HSE06 predicts that Ba$_{4}$ZnHgAsP$_{3}$ (space group No. 1) (remark: doubtful: it includes the strain energy of another functional's geometry) has a ΔH$_{mix}$ relative to Ba$_{4}$Hg$_{2}$AsP$_{3}$ (P1) and Ba$_{4}$Zn$_{2}$AsP$_{3}$ (P1) of 6.511 meV per atom.